{"compound": "La3ScO6", "space_group": "Amm2", "system": "neutral La vacancy (site 2 of 2), 30-atom cell, from the pure elements", "method": "GGA-PBEsol", "defect formation energy [eV]": 12.99}
{"compound": "TaNb3Co6Cu2", "space_group": "No. 8", "system": "neutral Cu on the Nb site (next to 10 Co, 2 Cu, 3 Nb and 1 Ta), 36-atom cell, from the pure elements", "method": "r²SCAN", "defect formation energy [eV]": 0.37}
{"compound": "MoSi", "space_group": "P4/nmm", "system": "neutral Si vacancy, 32-atom cell, Mo-rich", "method": "HSE", "remark": "doubtful: it includes the strain energy of another functional's geometry", "defect formation energy [eV]": 2.55}
{"compound": "TiMo3Se3Te5", "space_group": "P1", "system": "neutral Te vacancy (site 1 of 5), 24-atom cell, from the pure elements", "method": "rVV10", "remark": "doubtful: it relaxed to a cell whose proportions differ from the given one's by over 8%", "defect formation energy [eV]": 2.66}
{"compound": "In2AlN2As", "space_group": "Imm2", "system": "neutral Al vacancy, 30-atom cell, from the pure elements", "method": "GGA-PBEsol", "defect formation energy [eV]": 3.97}
{"compound": "Zn3Se2Te", "space_group": "No. 156", "system": "neutral interstitial Cu atom, 24-atom cell, from the pure elements", "method": "GGA-PBEsol", "defect formation energy [eV]": 2.16}
{"compound": "ordered Si0.5Sn0.5", "space_group": "No. 69", "system": "neutral interstitial Li atom, 48-atom cell, Si-rich", "method": "DFT-LDA", "remark": "doubtful: it includes the strain energy of another functional's geometry", "defect formation energy [eV]": -0.50}
{"compound": "Ta4NbMo2C7", "space_group": "No. 8", "system": "neutral Mo on the Ta site (site 3 of 4), 42-atom cell, from the pure elements", "method": "r²SCAN", "defect formation energy [eV]": 1.46}